Simulation summary

At the r2SCAN ΔSCF on r2SCAN+rVV10 geometries level, a surface Ru atom (bonded to H, 6 Al and 4 Ru; level with the adsorbate-free surface's top heavy atom; one of 2 alike) beside reacted SiH4 (split into SiH2 (on Ru) and 2 × H (on Ru)) on clean RuAl(110) surface (1.00 nm⁻² coverage) (remark: its lab check passed, but had no case like this; other products may be lower) shows a ruthenium 3d5/2 core-electron binding energy shift (ΔCEBE) from the same level in the substrate of -0.01 eV, an initial-state Ru 3d5/2 chemical shift referenced to the substrate signal of 0.12 eV and a Ru 3d5/2 XPS shift due to final-state effects, measured from the substrate's own peak of -0.13 eV.